First-principles data

SmO₂H in R3m by r2SCAN → density 5.48 g/cm³